DFT results

Pt$_2$RbS$_3$ [No. 166], Ag on the Pt site (AgPt) (6-fold site), site fraction 1/8
functional: r2SCAN
remark: doubtful: it includes the strain energy of another functional's geometry
substitution energy: 2.34 eV

FeB4O7 [Cmcm], Al substituting for B (site 2 of 2), 1 in 16
functional: r2SCANh
remark: doubtful
calculated widest gap near the Fermi level: 2.600 eV